First-principles data

Interstitial W in TiAlN2 (I41/amd) (an ordered alloy) was studied in DFT-r2SCAN (remark: not checked against measurements; it pushes an atom of Al off its site), where its E_sol(W) vs. bulk W equals 10.84 eV.
CoCp(CO)2 adsorbed on bare C54-TiSi2(001) (coverage 0.64 × 10¹⁴ cm⁻², molecular state) was studied in r2SCAN+rVV10 (remark: not checked against measurements; the thin slab distorts; the surface is metastable, as it has a lower form; at best metastable, as a reacted form is lower in r2SCAN+rVV10; a bond of the surface opens), where its energy of adsorption, negative when adsorption is favorable equals -3.29 eV.